Simulation summary

r²SCAN run on a-InGaZnO₄ at a low density of 4.75 g/cm³, Zn atom (neighbours O at 1.81, 1.91 and 2.06 Å; nearest metal In at 2.82 Å; 4.38 Å from the defect) at an O vacancy holding one H (charge 0; as H on metal; the missing O was bonded to 2 In, 1 Ga and 1 Zn; nearest metals Zn at 2.0 Å, Ga at 2.2 Å, In at 2.6 Å, In at 2.9 Å and Ga at 3.2 Å) (remark: a learned potential made the glass; this form is never the stable one in HSE06) finished: s-orbital spin population in the atom's PAW sphere = 0.003 electrons, p-projected spin density integrated over the atomic PAW sphere = 0.002 electrons, l = 2 spin population in the atom's PAW augmentation sphere = 0.000 electrons